non-crystalline In–Ga–Zn oxide with [In]:[Ga]:[Zn] = 3:1:1, O atom (bonded to 2 In and 1 Ga at 1.86 to 2.08 Å), no defects, quench #7
functional: r2SCAN
remark: such values missed their lab check; a learned potential made the glass
¹⁷O quadrupolar coupling constant C_Q: 6.24 MHz
electric field gradient asymmetry parameter: 0.54

pristine monoclinic ZrO2(-111), Mo atom (bonded to O and 4 Cl, and to O of the surface) of intact adsorbed MoOCl4, surface coverage 0.75 nm⁻²
functional: r²SCAN on r²SCAN+rVV10 geometries
remark: partly dissociated, with a bond stretched by over 18%; less sure, as electrons probably drifted into a level that the hole pulls down
net Bader charge of the core-ionized molybdenum atom, core-hole charge included: 2.13 e
gain in QTAIM electron population of the adsorbate due to the core hole (exaggerates the charge transfer): 0.50

As vacancy with added H near the interface of Al2O3 on cation-terminated In0.5Ga0.5As(001), depth 4.9 Å in In0.5Ga0.5As from interface 1, upper cation-terminated In0.5Ga0.5As(001)/Al2O3 interface
functional: HSE06
remark: one site in one model; this method missed its lab check
A_iso(115In) of the atom with the highest spin population, q = +1: 2288.0 MHz

InF3 (01-12) surface, ligand transfer F* + Al(C2H5)3 → C2H5* + AlF(C2H5)2, which hands C2H5 to a top In atom (originally bonded to 6 F), in-plane supercell area: 1.17 nm2
functional: ωB97M-V//r²SCAN+rVV10
remark: not checked against measurements
energy of the deepest minimum found relative to the separated reactants: -3.17 eV
reaction energy from the deepest bound state found to the separated products: 2.60 eV

GaN, nearest-neighbor Be_Ga–V_Ga pair, total magnetization (μB): 1 for q = +1, 0 for q = 0, metastable minimum for q = 0
functional: HISS
remark: the same atoms are lower as another defect; such barriers missed their lab check, and real ones can be far lower
classical electron capture barrier at charge +1 from the configuration coordinate diagram: 0.41 eV
Eb (Marcus), electron capture, q = +1: 0.39 eV
Marcus activation energy for hole capture by the defect in charge state 0: 0.64 eV

Ti in P6_3/mmc, Ca diffusion by exchange with a vacancy, substitutional on the Ti site, paired with V_Ti
functional: r2SCAN
remark: a structure wasn't relaxed in its final electronic state
magnetic moment of Ca in the lowest-energy state: 0 Bohr magnetons
defect relaxation volume in the ground state: 4.2 Å³
nearest calcium-titanium separation in the lowest-energy state: 2.84 angstrom

MeOH adsorbed on bare InAs(110), coverage 0.64 per nm², intact
functional: HSE06-D3//r²SCAN+rVV10
remark: the same calculation in r2SCAN+rVV10 missed its lab check
binding energy to the surface (negative if bound): -0.88 eV

rearranged form of bare monoclinic HfO2(001), then modified (added HCl: 0.9 per nm²), recoil ejection of OH from the surface, 1.06 nm² cell, 0 K, initial velocity along the outward normal given to the whole OH unit, which is anchored by 2 O-Hf bonds and whose O sits 0.94 Å below the top atom
functional: r2SCAN
remark: on a coarse k-mesh that may miss the band edges
calculated bandgap (Eg) of the slab model before recoil momentum is imparted: 4.29 eV

amorphous In-Ga-O with In:Ga = 2:1, In atom (bonded to 6 O; 3.17 Å from the defect) at interstitial H (charge -1; as H on metal; nearest metals In at 1.9 Å, In at 2.3 Å, Ga at 3.0 Å, Ga at 3.1 Å and In at 3.2 Å)
functional: r2SCAN
remark: such values missed their lab check, which had only other elements; a learned potential made the glass; usually not the lowest form at this charge
¹¹⁵In NMR quadrupolar coupling parameter C_Q: 205 MHz
electric field gradient asymmetry parameter: 0.42

hydroxylated anatase TiO2(001) with 4.7 terminal OH/nm², reaction O-H* + O-TiI3* → (O)2TiI2* + HI (later ligand exchange; following O-H* + TiI4 → O-TiI3* + HI; the grafted Ti is bonded to one O and one OH of the surface), 1.28 nm² simulation cell
functional: r²SCAN+rVV10
remark: not checked against measurements
overall reaction energy, products separated: 0.43 eV
reaction energy to the adsorbed products, before desorption: 0.13 eV
energy needed to release the adsorbed product into the gas phase: 0.30 eV

adsorbate-free Rh(111) surface, ordered monolayer of the phosphonic acid C8H19O3P (R-PO(OH)2 → RPO3* + H2, R = octyl)
functional: rev-vdW-DF2
remark: this kind of calculation missed its lab check
most favourable monolayer density in terms of energy per molecule (of 3.22, 4.02 and 4.6): 4.02 molecules/nm²

Ti(CH3)2Cl2 + Al(CH3)3 → Ti(CH3)3Cl + Al(CH3)2Cl ligand-exchange transition state in the gas phase, singlet channel, step 1 out of 2
functional: ωB97X-D3(BJ)
Al-Cl internuclear distance for the bond formed in going from reactants to products: 2.51 angstrom
Al–Cl Mayer BO (bond made in the reaction): 0.31